DFT results

r²SCAN+rVV10 run on rhombohedral TlTeO4(10-11) slab [R-3m, rhombohedral] finished: surface energy σ = 0.31 J m-2
r²SCAN+D4 run on monoclinic BiAsO4 (bismuth(III) arsenate) [P2_1/m, monoclinic], (10-1) surface finished: surface energy σ = 0.67 J m-2
r2SCAN run on triclinic Ba16TiOsW6O40(11-1) slab [P1, triclinic] finished: surface energy σ = 0.47 J m-2
r2SCAN run on cubic Sr2RhH6(110) slab [Fm-3m, cubic] finished: surface energy σ = 0.62 J m-2
r2SCAN run on orthorhombic Ir15Ga16(001) slab [Cmmm, orthorhombic] finished: surface energy σ = 1.33 J m-2
r2SCAN run on trigonal PbSn2I6(0001) slab [P-31m, trigonal] finished: surface energy σ = 0.02 J m-2
r²SCAN+rVV10 run on trigonal HfZrSe2S2(10-16) slab [P3m1, trigonal] finished: surface energy σ = 0.52 J m-2
r2SCAN run on orthorhombic CsTlTe(101) slab [Pnma, orthorhombic] finished: surface energy σ = 0.15 J m-2